First-principles data

formula	method	remark	result
surface dissociation step SiH3Cl* + * → SiH2Cl* + H* on Co/Si-terminated CoSi2(110)	harmonic transition-state theory on optB88-vdW//rev-vdW-DF2	the same calculation in rev-vdW-DF2 missed its lab check on barriers; it probably has a faster way to split; the saddle is mainly another motion than the bond's breaking	log10 of the forward rate constant in s⁻¹ (200 °C) 11.7; log10 of the forward rate constant in s⁻¹ (300 °C) 11.7; log10 of the forward rate constant in s⁻¹ (400 °C) 11.8; log10 of the backward rate constant in s⁻¹ (300 °C, per site at unit coverages) 6.0; log10 of the reaction probability per collision from the gas (300 °C) -0.2
elementary step CH3C(O)CHCCHCH* + * → CH3C(O)CHCCHC* + H* on Ir(111)	harmonic transition-state theory on optB88-vdW//rev-vdW-DF2	the same calculation in rev-vdW-DF2 missed its lab check on barriers	log10 of the forward rate constant in s⁻¹ (200 °C) 7.8; log10 of the forward rate constant in s⁻¹ (300 °C) 8.7; log10 of the forward rate constant in s⁻¹ (400 °C) 9.4; log10 of the backward rate constant in s⁻¹ (300 °C, per site at unit coverages) 8.6
reaction Ti(C2H5)CpCl2* + H* → TiCpCl2* + C2H6* on Al-terminated Al3Ti(110)	harmonic transition-state theory on optB88-vdW//rev-vdW-DF2	the same calculation in rev-vdW-DF2 missed its lab check on barriers; a bond is so stretched that an adsorbate may be little more than its pieces; the barrier may be far too high, as the path may not begin at the reactant's lowest pose; the path may not begin at the reactant's pose	log10 of the forward rate constant in s⁻¹ (200 °C, per site at unit coverages) 3.0; log10 of the forward rate constant in s⁻¹ (300 °C, per site at unit coverages) 4.7; log10 of the forward rate constant in s⁻¹ (400 °C, per site at unit coverages) 6.0
the reaction CHC* → C2* + H* on Ni/Si-terminated NiSi(111)	harmonic transition-state theory on optB88-vdW//rev-vdW-DF2	the same calculation in rev-vdW-DF2 missed its lab check on barriers; the surface itself rearranges	log10 of the forward rate constant in s⁻¹ (200 °C) 4.1; log10 of the forward rate constant in s⁻¹ (300 °C) 5.7; log10 of the forward rate constant in s⁻¹ (400 °C) 6.9; log10 of the backward rate constant in s⁻¹ (300 °C, per site at unit coverages) 4.5